Calculated properties

r2SCAN meta-GGA gives an H atom (neighbours Ga at 1.57 Å (which has 3 O), In at 2.17 Å (5 O); nearest O at 2.54 and 2.72 Å) at an O vacancy with one H 3.6 Å away (charge 0; as H on metal; the missing O was bonded to 1 In, 2 Ga and 1 Zn; the metals nearest to the vacant site are Ga at 1.8 Å, Zn at 2.7 Å, Ga at 3.0 Å, Ga at 3.4 Å and Ga at 3.7 Å) in amorphous InGaZnO4 of low density (4.75 g/cm³) (remark: a learned potential made the glass; this form is never the stable one in HSE06) a net s spin on the atom (in its PAW sphere) of 0.003 electrons.